Task: estimate the r2SCAN+SOC result for RaMn2As2 (I4/mmm).
Answer: anisotropy constant K 0.37 MJ/m³ and magnetocrystalline anisotropy energy 0.14 meV per magnetic atom